DFT-r2SCAN run on Mo6Fe11C5 (C2/m) finished: shear modulus = 94 GPa, Young's modulus = 245 GPa
DFT-r2SCAN run on Ti4Al (Imma), (1 0 0) facet finished: surface energy = 1.91 J/m²
r²SCAN+U run on AlMoO3 (P2_1/m) finished: volume = 11.9 Å³ per atom
r²SCAN+U run on MgMn5O8 (I-4m2) (remark: the magnetic order is undecided) finished: net moment = 0.36 μB per atom
Boltzmann equation in r²SCAN run on Ca2GeSiN4 (Pc) finished: share of the lattice thermal conductivity that is tunnelling between modes in r2SCAN at 300 K = 2.17 %, ratio of the best direction's lattice thermal conductivity to the worst's at 300 K by the Boltzmann equation in r2SCAN = 1.57, lattice thermal conductivity in its worst direction at 300 K by the Boltzmann equation in r2SCAN = 10.55 W/(m K), mean width of the phonons, as a share of their frequency, in r2SCAN at 300 K = 1.1 %, mean lattice thermal conductivity at 300 K by the Boltzmann equation in r2SCAN = 13.10 W/(m K)
DFT-r2SCAN run on SrZnGa (Imm2) finished: root-mean-square Fermi velocity = 5.12 10⁵ m/s, plasma frequency along a = 3.76 eV, plasma frequency along b = 3.02 eV, plasma frequency along c = 3.38 eV
r²SCAN+U, with independent particles run on Na2CuFeO4 (P2/m), gap: HSE06, wavelength: 365, period: 100, width: 30, height: 150 finished: film's refractive index n at 365 nm = 2.26, film's extinction coefficient k at 365 nm = 1.04
anisotropic Eliashberg theory in PBEsol run on ZnTi3N2 (P63/mmc) finished: superconducting temperature by anisotropic Eliashberg theory = 1.7 K
HSE06 with spin-orbit coupling run on Ga4GeSb2Te (I-42m) finished: band gap by HSE06 with spin-orbit coupling = 0.69 eV, inversion energy by HSE06 (negative if inverted) = 0.75 eV
DFT-r2SCAN run on Ti2InN MAX phase finished: energy of formation = -1.22 eV per atom
Boltzmann equation in r²SCAN run on MgBe2Te3 (Cc) finished: share of the lattice thermal conductivity that is tunnelling between modes at 300 K by the Boltzmann equation in r2SCAN = 0.77 %, ratio of the best direction's lattice thermal conductivity to the worst's at 300 K by the Boltzmann equation in r2SCAN = 1.08, lattice thermal conductivity in its worst direction at 300 K by the Boltzmann equation in r2SCAN = 14.65 W/(m K), mean width of the phonons, as a share of their frequency, at 300 K by the Boltzmann equation in r2SCAN = 0.57 %, mean lattice thermal conductivity in r2SCAN at 300 K = 15.3 W/(m K)
r²SCAN+rVV10 run on HgCd2Se2S (Cmc2_1), (1 1 0) facet finished: ionization potential = 5.97 eV
DFT-HSE06 run on Ba5NbN5 (Pbcm) finished: calculated least direct gap = 2.05 eV
DFT-r2SCAN run on Sc4GeTe3 (P2/c) finished: shear modulus = 41 GPa, Young's modulus = 102 GPa
perturbation theory (r²SCAN) run on NaPt2Se3 (P63mc) finished: electronic permittivity, as AMSET was given it = 11.1
DFT-r2SCAN run on CsAg3Te3 (C2/m) finished: calculated least direct gap = 0.66 eV